DFT results

* Li2TaNbO6 (R3), -0.75% biaxial strain in the (11-20) plane: vdW-DF-cx electron band mass 1.10 m_0